Calculated properties

In4P3N [P-43m, #215]; LDA; formation energy -0.12 eV/atom
Sn3Ge3Si4 [Imm2]; PBEsol; formation energy 0.10 eV/atom
Ge3C [P3m1, #156]; PBEsol; formation energy 0.58 eV/atom
ordered In0.4Ga0.6P [I-4m2, #119]; PET-OMat-S (machine-learned potential); formation energy -0.32 eV/atom
lanthanum tantalate [Cmc21, #36]; PBEsol; formation energy -3.33 eV/atom
ScYSi2O7 [C2, #5]; PBE (remark: doubtful: it includes the strain energy of another functional's geometry); formation energy -3.16 eV/atom
high-temperature hexagonal cesium copper trichloride [P63/mmc, #194]; PBEsol+D3(BJ) (remark: doubtful: it includes the strain energy of another functional's geometry); formation energy -1.21 eV/atom
HfGeO4 [P-4m2]; LAK (remark: doubtful: it includes the strain energy of another functional's geometry); formation energy -2.65 eV/atom
Ag3PS3 [R3c]; MS2 (remark: doubtful: it includes the strain energy of another functional's geometry); formation energy -0.04 eV/atom
RuPdAl2 [P4/mmm]; PBEsol (remark: doubtful: it includes the strain energy of another functional's geometry); formation energy -0.84 eV/atom
GaAlN2 [P3m1]; PET-MAD-S 1.6 (machine-learned potential); formation energy -1.16 eV/atom
TiVO4 [Pmn21, #31]; LDA (remark: doubtful: it includes the strain energy of another functional's geometry); formation energy -3.02 eV/atom
NbWSi4 [F222, #22]; PBE (remark: doubtful: it includes the strain energy of another functional's geometry); formation energy -0.36 eV/atom
ordered Mg0.5Zn0.5Te [P3m1, #156]; LDA; formation energy -0.52 eV/atom
Mn2CoFeGe2 [P-6m2]; PBE (remark: doubtful: it includes the strain energy of another functional's geometry); formation energy -0.11 eV/atom
ordered AlP0.5As0.5 [R3m, #160]; r2SCAN; formation energy -0.69 eV/atom
ordered PbS0.5Se0.5 [P4/nmm, #129], started as Pmn21; rev-vdW-DF2; formation energy -0.61 eV/atom
VZrCN [P3m1, #156]; RPBE (remark: doubtful: it includes the strain energy of another functional's geometry); formation energy -0.47 eV/atom
In6AsSb5 [P3m1, #156]; PET-OMat-S (machine-learned potential); formation energy -0.12 eV/atom
Na2LiOs2O6 [R-3, #148]; PBE; formation energy -1.27 eV/atom
KTiHf2O6 [Fm-3m, #225]; PBE; formation energy -2.44 eV/atom
NiAs-type CrTe [P63/mmc]; LAK; formation energy -0.29 eV/atom
CdZnSn4O10 [Amm2]; LAK (remark: doubtful: it includes the strain energy of another functional's geometry); formation energy -1.85 eV/atom
WCrFe4 [P-3m1]; PBE; formation energy 0.08 eV/atom
CuAu-I ordered In0.5Ga0.5As; PBEsol; formation energy -0.24 eV/atom
V3SbF12 [Im-3m]; PBE+U; formation energy -3.02 eV/atom
TiGe2TaO6 [P4/mmm, #123]; PBEsol; formation energy -2.03 eV/atom
HfTi3O8 [Cm]; revPBE (remark: doubtful: it includes the strain energy of another functional's geometry); formation energy -3.16 eV/atom
ordered Ta0.5Nb0.5N [Fdd2, #43]; MACE-MPA-0 (machine-learned potential); formation energy -1.10 eV/atom
ordered Mg0.25Cd0.125Zn0.625O [Cm, #8]; LAK (remark: doubtful: it includes the strain energy of another functional's geometry); formation energy -2.01 eV/atom
Al5GaP6 [P31m, #157]; PET-OMat-S (machine-learned potential); formation energy -0.59 eV/atom
Li2Pd3SO8 [R-3m, #166]; r2SCAN+rVV10; formation energy -0.94 eV/atom